First-principles data

HISS run on V₅Al₂C₃ in R3̄m, #166, neutral aluminum monovacancy (v_Al), 40-site supercell finished: density of states N(E) averaged over approximately E_F ± 0.4 eV = 0.401 states/eV per atom
r²SCAN run on lithium indium sulfide(100) in Pna2₁, #33, 3.4 Å thick layer finished: specific surface energy = 0.44 J/m²